First-principles data

Q: What does r2SCAN+rVV10 give for CuInSn2SiN4 (P21/c)?
A: The density is 6.26 g/cm³, the energy above competing phases is 102 meV/atom and the cohesive energy is 4.48 eV/atom.

Q: What does r²SCAN give for Ru4CoMn3 (P6_3/mmc, no. 194)?
A: The volume is 13 Å³ per atom.